{"formula": "Na₃EuBi₂S₆", "sg": "C2/m, no. 12", "xc": "DFT (PBEsol)", "calculated energy band gap [eV]": 0.00}